With rev-vdW-DF2, we obtain for SiBr4 adsorbed on the bare (110) facet of Mo (coverage 0.89 per nm², reacted: split into SiBr (on Mo) and 3 × Br (on Mo), 3 Br-Si bonds opened) a shortest Si_ads–Mo_surf bond distance of 2.46 Å.